Simulation summary

The reaction Al-N + HBr → Al-Br + H-N of one molecule with one Al-N bond in amorphous AlN (at one 1.86 Å bond picked for a low transition state, with the attacked Al bonded to 4 N, and the leaving N to 4 Al at angles of 86°, 107° and 162° to the bond) was studied in r2SCAN+rVV10 (remark: this method missed its lab check on reaction energies; a learned potential made the glass; other bonds change too; the search is unsure in glasses with a metal; the molecule falls apart with no barrier; the attacked bond doesn't fully break), where its free energy of reaction (each gas at 1 bar, 25 °C) equals 0.77 eV, its free energy of reaction (each gas at 1 bar, 400 °C) equals 1.40 eV and its free energy of reaction (each gas at 1 bar, 900 °C) equals 2.22 eV.
Within r2SCAN+rVV10, the reaction Si-O + HF → Si-F + H-O of one molecule with one Si-O bond in SiO₂ (amorphous) (single typical site: bond length 1.62 Å, Si under attack with 4 O neighbors, departing O with 2 Si neighbors and a bond angle of 128°) (remark: this method missed its lab check on reaction energies; a learned potential made the glass) is found to have a free energy of reaction (each gas at 1 bar, 25 °C) of 0.73 eV, a free energy of reaction (each gas at 1 bar, 400 °C) of 1.29 eV and a free energy of reaction (each gas at 1 bar, 900 °C) of 2.00 eV.